Compound; Symmetry; Theory; E_f [eV/atom]
V3Al; Fm-3m, #225; r2SCAN meta-GGA; -0.15
Ca4BiTe2Br; Cccm, #66; PET-MAD-S 1.6+D3(BJ) (machine-learned potential); -1.77